With r2SCAN meta-GGA, we obtain for W2MnB4 in #71 a heat of formation of -0.3 eV atom⁻¹.

With r2SCAN+rVV10, we obtain for CuGa2RhS5 in #7 a heat of formation of -0.7 eV atom⁻¹.

When P4O10 (hexagonal, R3c) is measured, the formation enthalpy is -2984 kJ/mol (298 K). With r2SCAN+rVV10, we obtain for o′-diphosphorus pentoxide a heat of formation of -2.1 eV atom⁻¹.

Calculations on LiBaSr2Sc2GaAs2O5 in #74 with r2SCAN meta-GGA yield a heat of formation of -2.6 eV atom⁻¹.

Calculations on Hg2MnF6 in #14 with r2SCAN+U+rVV10 yield a heat of formation of -2.1 eV atom⁻¹.

With r2SCAN+rVV10, we obtain for Ga2WN4 in #148 a heat of formation of -0.5 eV atom⁻¹.

Calculations on Hf2B in #63 with r2SCAN meta-GGA yield a heat of formation of -0.5 eV atom⁻¹.

Calculations on Cr2SiO4 in I-42m with r2SCAN+U yield a heat of formation of -2.3 eV atom⁻¹.

With r2SCAN meta-GGA, we obtain for TiNi5Ge in #2 a heat of formation of -0.3 eV atom⁻¹.

With r2SCAN meta-GGA, we obtain for CaSnNbN3 in #60 (spin polarization neglected) a heat of formation of -0.9 eV atom⁻¹.

With OFR2, we obtain for FeGe2 in I4/mcm a heat of formation of 0.0 eV atom⁻¹.

Calculations on InRuO3 in #62 with r2SCAN meta-GGA yield a heat of formation of -1.3 eV atom⁻¹.

With r2SCAN meta-GGA, we obtain for Ba3Zn3Bi4 in #166 a heat of formation of -0.5 eV atom⁻¹.

Calculations on Cs2ZnSb2Te5 in Pnma with HSEsol yield a heat of formation of -0.6 eV atom⁻¹.

With r2SCAN+rVV10, we obtain for GeIrF8 in P21212 a heat of formation of -2.1 eV atom⁻¹.

Calculations on CdBr2Cl3 in #2 with r2SCAN+rVV10 yield a heat of formation of -0.7 eV atom⁻¹.